- OH-terminated m-HfO₂(001) (7.6 bridging OH nm⁻²), Hf atom (in C11H24HfN3; bonded to 3 N and 5 C, and to O of the surface) of reacted HfCp(NMe2)3 (turned into C11H24HfN3 (with H from the slab, on Hf and O)), coverage 0.95 × 10¹⁴ cm⁻²: PBEsol ΔSCF on r²SCAN+rVV10 geometries (remark: its lab check passed, but had no case like this; other products may be lower; less sure for a transition metal in a compound) ΔE_B(Hf 4f7/2) relative to the substrate line 0.42 eV